PBEsol on HSE06 geometries predicts that manganese substituting for titanium (Mn$_{Ti}$) in rutile TiO$_2$ (P4$_2$/mnm) (charge -2, spin 5/2, about D2h symmetry, nucleus: Ti with 6 O at 1.87 to 1.99 Å, 3.56 Å from the atom with the most spin, mean of 4 alike) (remark: not checked against measurements) has an e²qQ/h of ⁴⁷Ti of -24.3 MHz.